Computed values

scalar-relativistic r2SCAN predicts that an isolated system of one neutral copper atom and one neutral barium atom (lowest-energy electronic solution found, vs. two non-interacting atoms) (remark: not checked against measurements) has a pair interaction energy at an interatomic distance of 2.2 Å of -0.921 eV and a pair interaction energy at an interatomic distance of 2.4 Å of -1.662 eV.

B3LYP-D4/C-PCM with no outer waters predicts that aqueous [NbOCl2(OH)3]²⁻ (distorted octahedral, singlet) has an internuclear distance between the most positively charged H and the O bonded to it of 0.970 Å, a ZPVE of 112.4 kJ mol⁻¹ and a co-ordination number of the niobium centre of 6.

ωB97M-V//ωB97X-D3(BJ) predicts that the gas-phase dissociation EtOH⁺ → CH3CHOH⁺ + H (parent molecule: ethanol) (remark: not checked against measurements) has an energy of dissociation at 0 K of 0.42 eV.

r2SCAN+rVV10 predicts that oxygen atom replacing selenium in a free-standing 2H-MoSe₂ monolayer (remark: a lower bound, as the guest's own compounds aren't counted; not checked against measurements) has a neutral-state formation energy, Mo-rich, relative to O₂ gas for O of -2.57 eV and a neutral-state formation energy, Se-rich, relative to O₂ gas for O of -1.55 eV.

rev-vdW-DF2//r2SCAN+rVV10 predicts that the reaction O-HfCl3* + H2O → O-HfCl2(OH)* + HCl (co-reactant's ligand exchange; following O-H* + HfCl4 → O-HfCl3* + HCl; the grafted Hf is bonded to one O and one OH of the surface) on amorphous HfO₂ with 6.7 OH/nm² (slab model with a 1.19 nm² lateral cell) (remark: not checked against measurements; one patch of a glass that a learned potential made) has an adsorption energy of the reactant before it reacts (negative values mean binding) of -0.80 eV, an energy of the separated products relative to the separated reactants of 0.36 eV, a reaction energy for the lowest-energy site found, between separated reactants and separated products of -0.01 eV, an E_rxn with the gaseous product still adsorbed, relative to the separated reactants of -0.09 eV and an energy of desorption of the gaseous product of 0.45 eV.

rev-vdW-DF2//r2SCAN+rVV10 predicts that the reaction HfCp(OMe)3 → Hf(C5H5)(OMe)2* + OMe* (HfCp(OMe)3 = (cyclopentadienyl)trimethoxohafnium) on Ru (0001), bare (1.01 nm² of surface per supercell) (remark: r2SCAN+rVV10 missed its lab check on barriers) has an activation barrier from the adsorbed state of 0.52 eV and an apparent activation energy relative to the separated reactants of -1.85 eV.

r2SCAN on r2SCAN+rVV10 geometries gives one HF molecule in densified SiO₂ glass (at one cell's limiting aperture, a ring window of 10 Si and 10 O atoms, centered 2.1 Å from the closest atom of the undeformed glass, nearest contact H–O 1.61 Å) (remark: not checked against measurements; the glass is a bond-switching model) an Ea for permeation (highest transition state on the easiest route through the glass vs. the free gas) of 0.41 eV and an overall diffusion barrier along the optimal minimum-energy path (MEP) through the glass, referenced to the lowest-energy site of 0.77 eV.

r2SCAN+rVV10//rev-vdW-DF2 gives Al(CH3)2Cl adsorbed on Al/Co-terminated CoAl(110) precovered with 1.9 (EtCp) per nm² (slab area 1.6 × 10⁻¹⁴ cm² per cell) (remark: the same calculation in rev-vdW-DF2 missed its lab check on clean surfaces; the program warned about an electronic state; it may split as it lands; the slab's lower magnetic state isn't used) an Ead (negative = bound) of -1.83 eV.

rev-vdW-DF2 gives the step in which adsorbed Ir(CH₃)F₅ and adsorbed H react to give adsorbed IrF₅ and adsorbed CH₄ on Al/Ir-terminated IrAl(110) (remark: this method missed its lab check; only an estimate, as no saddle converged) an activation barrier from reactants adsorbed at infinite separation of 1.24 eV.

PBE0-D3(BJ) on r2SCAN+rVV10 geometries gives the reaction Si-O + H2 → Si-H + H-O of one molecule with one Si-O bond in amorphous HfSiO4 (at one 1.61 Å bond picked as typical, with the attacked Si bonded to 4 O, and the leaving O to 2 Si at an angle of 136° to the bond) (remark: a learned potential made the glass; the attacked bond doesn't fully break) a theoretical Eg(Γ) of the product cell of 6.49 eV.

HSE06 at r2SCAN's lattice gives an In–F defect pair (In_Si–Fᵢ) in diamond cubic elemental silicon (charge 0, C1 but nearly Cs symmetry, local vibrational mode: the only one, mainly a stretch of Si-F) a harmonic vibrational frequency (64-site supercell, single k-point) of 761 cm⁻¹.

r2SCAN+rVV10 predicts that the reaction [C4H9O3P]H* + Ru(EtCp)2 → [C4H9O3P]Ru(EtCp)* + EtCpH (Ru(EtCp)2 = bis(ethylcyclopentadienyl)ruthenium) at a full inhibitor layer of butylphosphonic acid (bound by BuPO3H2 + OH* → PC4H10O3* + H2O; 1.4 per nm²) on native oxide of tungsten, modeled as amorphous WO₃ with 4.1 OH per nm² (1.46 nm² of surface per supercell) (remark: may be too low, as electrons probably enter the slab's coarsely sampled conduction band; one patch of a glass that a learned potential made) has a H–C distance of the forming or breaking bond in the activated complex of 1.30 Å, a Ru–O distance of the forming or breaking bond in the activated complex of 2.11 Å, an O–H distance of the forming or breaking bond in the activated complex of 1.33 Å, a rTS(Ru–C), shortest of 5 reacting contacts of 2.18 Å and a rTS(Ru–C), longest of 5 reacting contacts of 3.04 Å.

PBE0-D3(BJ)//ωB97X-D3(BJ) predicts that the formation of NbCl₅⁺, NbCl₅ and 2 outgoing electrons by electron impact on gas-phase [NbCl₅]2 (remark: not checked against measurements) has a 0 K thermochemical threshold energy of 10.61 eV.

r2SCAN gives C on O's site next to interstitial H in alpha-Al2O3 (R-3c) (charge +1, C1 symmetry, local vibrational mode: the highest of 3, mainly a stretch of C-H) an anharmonic fundamental wavenumber without mode coupling of 3083 cm⁻¹, a first-overtone band position including anharmonicity of 6044 cm⁻¹, an anharmonic v = 0 → 1 transition wavenumber on deuteration (H → D) of 2284 cm⁻¹, an anharmonic H/D frequency ratio of 1.350 and a relative frequency shift due to anharmonicity Δν_anh/ν_harm of -3.8 %.

PBEsol ΔSCF on r2SCAN+rVV10 geometries gives a surface N atom (bonded to 2 Si, and to O of the adsorbate; 1.7 Å below the adsorbate-free surface's top heavy atom) beside intact adsorbed RuO4 on NH₂/NH-terminated a-Si₃N₄ (4.3 NH₂ nm⁻², 4.3 NH nm⁻²) (adsorbed at a surface density of 0.86 × 10¹⁴ per cm²) (remark: its lab check passed, but had no case like this; one small patch, and a learned potential made the glass; the surface is metastable, as it has a lower form; a bond of the surface opens) a N 1s BE (vs. E_vac of the adsorbate-free surface, one-point calibration to experiment) of 402.88 eV and a N 1s chemical shift referenced to the substrate's own N 1s line of 1.71 eV.

harmonic transition-state theory on RPBE//rev-vdW-DF2 gives the reaction NH3* + Cl* → NH2* + HCl* on Mo(110) (remark: probably too high; only an estimate, as no saddle converged) a base-10 logarithm of the per-site forward rate constant in s⁻¹ at 200 °C and unit coverages of -4.8, a base-10 logarithm of the per-site forward rate constant in s⁻¹ at 300 °C and unit coverages of -1.6, a base-10 logarithm of the per-site forward rate constant in s⁻¹ at 400 °C and unit coverages of 0.7 and a 300 °C reverse rate constant per site at unit coverages, log10(k/s⁻¹) of 10.7.

PBEsol ΔSCF on r2SCAN geometries gives a H–H defect pair (Hᵢ–Hᵢ) in wurtzite aluminium nitride (charge 0, atom: N with 4 Al at 1.87 to 1.92 Å, 2.1 Å from the defect) (remark: such values missed their lab check) a N 1s core-level shift relative to the perfect crystal of -0.10 eV.

PBEsol gives wurtzite GaN with 8.33% Y on the cation sublattice ((0001) film, εxx = εyy = -2%, single SQS cell (Ga₄₄Y₄N₄₈)) (remark: not checked against measurements) an open-circuit LA velocity along c, vL^D of 7.60 km/s.

optB88-vdW//rev-vdW-DF2 predicts that CO₂(ads) → CO(ads) + O(ads) on the Pt(111) surface (remark: not checked against measurements) has a reaction energy for separately adsorbed reactants and products of 0.21 eV.

ωB97M-V//ωB97X-D3(BJ) predicts that gaseous SiMe2(CH2Ph) (name: (benzyl)dimethylsilicon) (remark: not checked against measurements) has an adiabatic electron affinity of 1.20 eV.

r2SCAN predicts that Mn diffusion via vacancies in tantalum heminitride (P3̄1m) (substituting for Ta, as a complex with a vacant Ta site) (remark: not checked against measurements) has a vacancy–solute binding energy, positive for attraction of 0.14 eV.

CCSD(T)//ωB97X-D3(BJ) predicts that the gas-phase dissociative ionization e⁻ + Me-amd → CH3NC(CH3)NCH2⁺ + H + 2 e⁻ (parent molecule: the neutral radical of the N,N'-dimethylacetamidinato ligand) (remark: not checked against measurements) has a 0 K thermochemical threshold energy of 10.20 eV.

r2SCAN predicts that a Zn atom (bonded to 4 O; 3.47 Å from the defect) at an O vacancy holding one H (charge +1; as H on metal; the missing O was bonded to 1 In and 3 Zn; nearest metals Zn at 1.7 Å, In at 2.1 Å, Zn at 2.2 Å, Zn at 2.5 Å and Zn at 3.1 Å) in amorphous In-Zn oxide (In:Zn = 1:3) (remark: not checked against measurements; a learned potential made the glass; without the cell's charged background, about 0.2 eV higher per unit of positive charge; with the core hole its sign may differ) has a ΔEB(Zn 1s, initial state) with respect to the pristine-film Zn average of 0.14 eV and an initial-state Zn 1s core-level binding energy shift relative to the same atom in the defect-free structure of -0.06 eV.

DD-PBE0 on r2SCAN geometries gives interstitial Na in amorphous MgSiO₃ (defect charge +1, EF at mid-gap, mean over cells (lowest-energy site in each)) (remark: not checked against measurements; a learned potential made the glass; the glass settled further in some cells) an insertion energy relative to an isolated Na atom of -3.72 eV.

PBE0-D3(BJ) on r2SCAN+rVV10 geometries predicts that the reaction Zr-O + H2 → Zr-H + H-O of one molecule with one Zr-O bond in amorphous ZrO2 (at one 2.07 Å bond picked for a low transition state, with the attacked Zr bonded to 6 O, and the leaving O to 3 Zr at angles of 126° and 129° to the bond) (remark: the same calculation in r2SCAN+rVV10 missed its lab check on reaction energies; a learned potential made the glass; other bonds change too; the search is unsure in glasses with a metal; the attacked bond doesn't fully break) has a reaction energy ΔE referenced to the isolated molecule and the bare glass, negative if favorable of 0.56 eV.

r2SCAN-D4//ωB97X-D3(BJ) predicts that the gas-phase dissociative ionization e⁻ + AlMe(acac) → Al(acac)⁺ + CH3 + 2 e⁻ (acac: acetylacetonato) (remark: not checked against measurements) has a 0 K thermochemical threshold energy of 8.55 eV.

r2SCAN+rVV10 gives CF₂ adsorbed on fluorinated anatase TiO₂(101), with 5.2 terminal F and 5.2 bridging F per nm² (coverage 0.86 per nm², reacted: CF3 (with F from the surface, on Ti)) (remark: not checked against measurements; other products may be lower) a reactive adsorption energy from the gas (negative if exothermic) of -0.67 eV.

PBEsol gives Zn-doped anatase TiO₂ with 1 Zn substituting for Ti and 1 oxygen vacancy per 12 formula units (lowest-energy configuration found, zero stress, space group Cm, ideal anatase axes with a ≤ b) (remark: the same calculation in r2SCAN+rVV10 missed its lab check) a soft phonon frequency for polarization along a of 239 cm⁻¹, a soft-mode frequency (E ∥ b) of 115 cm⁻¹, a polar soft-mode frequency ωSM along c of 317 cm⁻¹, a soft-mode fraction of the ionic dielectric constant along a of 0.39, a soft-mode dielectric strength normalised to the sum over all polar phonons (E ∥ b) of 0.15 and a Δε_soft/ε_ion along c of 0.12.

LDA predicts that Mg-doped polar orthorhombic Hf₀.₅Zr₀.₅O₂ (Pca2₁) with Mg on 3.12% of cation sites and charge-compensating vacancies on 1.56% of O sites (single-domain (001) epitaxial film at +1% in-plane biaxial strain, single Zr₁₆Hf₁₅MgO₆₃ SQS, 1 ∥ long axis, 3 ∥ polarization defined relative to the fluorite phase) (remark: not checked against measurements) has a piezoelectric tensor element e33 of -1.73 C/m2, a piezoelectric tensor element e31 of -1.47 C/m2, a piezoelectric tensor element e32 of -1.53 C/m2, a piezoelectric tensor element e15 of -0.27 C/m2 and a piezoelectric tensor element e24 of 0.66 C/m2.

r2SCAN+rVV10 predicts that GaN (wurtzite, V_Ga + O_N pair at the 180° DW, wall plane (101̄0)) (IDB* inversion domain boundary, zigzag, net defect charge -2e, x, y, z = (0.333, 0.667, 0) and (-0.333, 0.333, 0) in the nonpolar parent phase, one defect in every 99 Å² of boundary) (remark: not checked against measurements; uncorrected for its images' field, which can attract the wall) has an Eb to the domain wall (positive if attractive) of 0.682 eV and an absolute domain-to-domain energy difference of the defect of 0.000 eV.

r2SCAN predicts that an O atom (bonded to 4 Zn; 3.45 Å from the defect) at an O vacancy holding two H (charge +2; as one H on metal and a hydroxyl; the missing O was bonded to 1 In, 1 Ga and 2 Zn; nearest metals Ga at 1.8 Å, Zn at 2.1 Å, In at 2.3 Å, Zn at 2.5 Å and Zn at 3.3 Å) in a-InGaZnO₄ (cooling rate 270 K/ps) (remark: not checked against measurements; a learned potential made the glass; without the cell's charged background, about 0.2 eV higher per unit of positive charge; with the core hole its sign may differ) has a ΔEB(O 1s, initial state) with respect to the pristine-film O average of 0.08 eV and an initial-state O 1s core-level binding energy shift relative to the same atom in the defect-free structure of -0.36 eV.

LDA gives Gd-doped polar orthorhombic Hf₀.₅Zr₀.₅O₂ (Pca2₁) with Gd on 6.25% of cation sites and charge-compensating vacancies on 1.56% of O sites (zero stress, single Hf₁₅Zr₁₅Gd₂O₆₃ SQS, homogeneous polarization switching via the tetragonal phase) (remark: not checked against measurements; the tetragonal structure is distorted) an energy barrier to polarisation reversal, ΔEb of 41.2 meV per formula unit, a total energy change on polarization reversal with the dopant configuration frozen of 19.4 meV per formula unit and a spontaneous polarization Ps (half the switched charge along c) of 51.0 μC/cm2.